Within optPBE-vdW, BiIn(11-20) [P-6m2, #187] (5.1 Å slab) (remark: doubtful) is found to have a DOS within ~0.2 eV of E_F of 0.534 states/eV per atom.
SnGe [P21] was studied in PET-OMat-S (machine-learned potential), where its formation energy per atom equals 0.12 eV atom⁻¹.
Within v2-sregTM, the (100) surface of CaPtPdGa2 [P4/nmm] (8.2 Å film) is found to have a vacuum work function of 3.79 eV.
Within GGA-PBEsol, Y2CaAs2(100) [P4/mbm, #127] (11.6 Å slab) is found to have a surface energy σ of 1.45 J m-2.